Simulation summary

Formula; Symmetry; Case; Functional; Electronic DOS in a window of about ±0.2 eV centered on the Fermi energy [states/eV per atom]; Strain-induced change in total energy [meV per atom]; Mean in-plane stress σ_∥ (positive = tensile) [GPa]
TiAl2; Cmmm; +2.25% biaxial strain in the (100) plane; HSE06; 0.304; 11.36; 5.006